{"compound": "Bi2S2Te", "space_group": "No. 160", "method": "LDA", "hole effective mass m_h* harmonically averaged over directions [m_e]": 1.093}
{"compound": "C2H8ZnN2O4Te2", "space_group": "P21/c", "system": "at 8 GPa", "method": "HSE", "remark": "doubtful", "hole effective mass m_h* harmonically averaged over directions [m_e]": 0.776}
{"compound": "C16H11BrO", "space_group": "P21/c", "system": "at 1 GPa", "method": "LDA", "hole effective mass m_h* harmonically averaged over directions [m_e]": 3.715}
{"compound": "15R-ZnS", "system": "strained +1.5% in shear between [1-100] and [11-20]", "method": "r²SCAN", "hole effective mass m_h* harmonically averaged over directions [m_e]": 0.443, "strain energy [meV/atom]": 0.460, "shear stress [GPa]": 0.516, "experiment": "unstrained ZnS (phase not stated): hole mass 0.59 m_e"}